Pd8Al2Sb (C2/m), (100) surface, 6.6 Å film; GGA-PBEsol; near-Fermi-level density of states (DOS, window half-width ≈ 0.2 eV) 0.516 states/eV per atom
γ′-Co3Ti; GGA-PBEsol (remark: doubtful: the cell isn't fully relaxed); near-Fermi-level density of states (DOS, window half-width ≈ 0.4 eV) 1.393 states/eV per atom; spin polarization around the Fermi energy -15.53 %; largest on-site spin moment 0.309 μ_B
CoGeLaN (#129), neutral oxygen interstitial defect (O_i), 32-atom host supercell, chemical potentials taken from the elemental phases; GGA-PBEsol; defect formation enthalpy ΔHf -2.05 eV
C4Nb3V3 (#38); LAK; near-Fermi-level density of states (DOS, window half-width ≈ 0.4 eV) 0.490 states/eV per atom; enthalpy of mixing ΔH_mix from the P4/mbm end members Nb3C2 and V3C2 154.8 meV atom⁻¹